Crystal & Symmetry & Method & Result \\
\hline
orthorhombic Sr2Mn2O5 & Cmmm & r²SCAN+U & mean Sr Bader volume 15.9 Å³; mean Mn Bader volume 9.6 Å³; mean O Bader volume 13.0 Å³ \\
monoclinic In5Ti2Cl12 & C2/m & r²SCAN+U+rVV10 & mean In Bader volume 26.8 Å³; mean Ti Bader volume 9.6 Å³; mean Cl Bader volume 28.7 Å³ \\
monoclinic Ca3SeO6 & P21/c & r²SCAN & mean Ca Bader volume 11.5 Å³; mean Se Bader volume 6.2 Å³; mean O Bader volume 13.3 Å³ \\
orthorhombic Co2PdZn8 & Immm & r²SCAN & mean Co Bader volume 13.3 Å³; mean Pd Bader volume 17.6 Å³; mean Zn Bader volume 13.1 Å³ \\
orthorhombic Pt5GaAl2 & Pbam & r²SCAN & mean Pt Bader volume 19.3 Å³; mean Ga Bader volume 10.1 Å³; mean Al Bader volume 5.1 Å³ \\
monoclinic AgScCr2O7 & C2 & r²SCAN+U & mean Ag Bader volume 18.7 Å³; mean Sc Bader volume 8.6 Å³; mean Cr Bader volume 7.6 Å³; mean O Bader volume 15.1 Å³ \\
ScMg4Zn5 & P4/mmm & r²SCAN & mean Sc Bader volume 12.5 Å³; mean Mg Bader volume 6.4 Å³; mean Zn Bader volume 27.4 Å³ \\
rhombohedral Mn2Ti3Nb(PO4)6 & R3 & r²SCAN+U & mean Mn Bader volume 11.7 Å³; mean Ti Bader volume 8.1 Å³; mean Nb Bader volume 9.0 Å³; mean P Bader volume 2.8 Å³; mean O Bader volume 15.8 Å³ \\
Y5CoBi2 & Pnma & r²SCAN+rVV10 & mean Y Bader volume 19.6 Å³; mean Co Bader volume 34.3 Å³; mean Bi Bader volume 43.0 Å³ \\
monoclinic Zr2W2C3 & C2/m & r²SCAN & mean Zr Bader volume 12.4 Å³; mean W Bader volume 16.0 Å³; mean C Bader volume 11.7 Å³ \\
ZnIn2Se2S2 & C2 & r²SCAN+rVV10 & mean Zn Bader volume 14.1 Å³; mean In Bader volume 19.7 Å³; mean Se Bader volume 32.2 Å³; mean S Bader volume 29.5 Å³ \\
Ag2ZrF6 & P42/mnm & r²SCAN & mean Ag Bader volume 21.0 Å³; mean Zr Bader volume 9.9 Å³; mean F Bader volume 16.2 Å³ \\
tetragonal Ca5Sn3 & I4/mcm & r²SCAN & mean Ca Bader volume 16.6 Å³; mean Sn Bader volume 54.2 Å³ \\
orthorhombic ScRu4Ga3 & Pmmm & r²SCAN & mean Sc Bader volume 9.2 Å³; mean Ru Bader volume 17.3 Å³; mean Ga Bader volume 11.6 Å³ \\
Ru3Ir5 & Cmmm & r²SCAN & mean Ru Bader volume 12.7 Å³; mean Ir Bader volume 14.7 Å³ \\
tetragonal Y5Ni2Bi & I4/mcm & r²SCAN & mean Y Bader volume 19.8 Å³; mean Ni Bader volume 28.8 Å³; mean Bi Bader volume 43.9 Å³ \\
CuAu3Zn6 & P21/m & r²SCAN & mean Cu Bader volume 12.9 Å³; mean Au Bader volume 20.1 Å³; mean Zn Bader volume 12.3 Å³ \\
orthorhombic RuI2Br & Amm2 & r²SCAN+rVV10 & mean Ru Bader volume 15.1 Å³; mean I Bader volume 38.3 Å³; mean Br Bader volume 32.0 Å³ \\
elpasolite Cs2KGdCl6 & - & r²SCAN+rVV10 & mean Cs Bader volume 42.9 Å³; mean K Bader volume 18.7 Å³; mean Gd Bader volume 15.7 Å³; mean Cl Bader volume 36.9 Å³ \\
monoclinic Cs2NaYBr6 & P21/c & r²SCAN+rVV10 & mean Cs Bader volume 40.5 Å³; mean Na Bader volume 8.9 Å³; mean Y Bader volume 14.4 Å³; mean Br Bader volume 41.3 Å³ \\
eta-Mo6Ni6C & - & r²SCAN & mean Mo Bader volume 13.9 Å³; mean Ni Bader volume 10.9 Å³; mean C Bader volume 9.8 Å³ \\
spinel MgCr2O4 & - & r²SCAN+U & mean Mg Bader volume 5.2 Å³; mean Cr Bader volume 7.6 Å³; mean O Bader volume 13.0 Å³ \\
tetragonal La5Cu2Zn & I4/mcm & r²SCAN & mean La Bader volume 28.0 Å³; mean Cu Bader volume 25.4 Å³; mean Zn Bader volume 31.4 Å³ \\
cubic AlTi4Se8 & F-43m & r²SCAN & mean Al Bader volume 6.7 Å³; mean Ti Bader volume 10.2 Å³; mean Se Bader volume 30.2 Å³ \\
triclinic C7H13N3 & P-1 & r²SCAN+rVV10 & mean C Bader volume 7.4 Å³; mean H Bader volume 6.3 Å³; mean N Bader volume 13.2 Å³ \\
tetragonal MnRh5S & P4/mmm & r²SCAN & mean Mn Bader volume 10.0 Å³; mean Rh Bader volume 15.1 Å³; mean S Bader volume 12.0 Å³ \\
tetragonal Rh4Pt2Sn2B & I4/mmm & r²SCAN & mean Rh Bader volume 15.4 Å³; mean Pt Bader volume 17.8 Å³; mean Sn Bader volume 14.9 Å³; mean B Bader volume 5.2 Å³ \\
KYbW2O8 & C2/c & r²SCAN & mean K Bader volume 18.0 Å³; mean Yb Bader volume 12.0 Å³; mean W Bader volume 9.1 Å³; mean O Bader volume 13.3 Å³ \\
monoclinic C5H6AgNO3 & P21/c & r²SCAN+rVV10 & mean Ag Bader volume 19.8 Å³; mean C Bader volume 6.8 Å³; mean O Bader volume 15.3 Å³; mean N Bader volume 13.8 Å³; mean H Bader volume 5.4 Å³ \\
orthorhombic BaPt2Ga3 & Cmcm & r²SCAN & mean Ba Bader volume 25.9 Å³; mean Pt Bader volume 22.8 Å³; mean Ga Bader volume 16.1 Å³ \\
triclinic Fe10O11F9 & P1 & r²SCAN+U & mean Fe Bader volume 7.6 Å³; mean O Bader volume 12.8 Å³; mean F Bader volume 12.2 Å³ \\
orthorhombic RaCaSn & Pnma & r²SCAN & mean Ra Bader volume 38.4 Å³; mean Ca Bader volume 18.0 Å³; mean Sn Bader volume 63.7 Å³ \\